Calculated properties

With RPBE, we obtain for O at a vacancy of Al near Al on Zr's site in ZrAl (space group Cmcm) (remark: not checked against measurements; may not be converged with the cell's size; may depend on the cell's size) a formation energy relative to that of interstitial O next to a vacancy of Zr of -0.63 eV.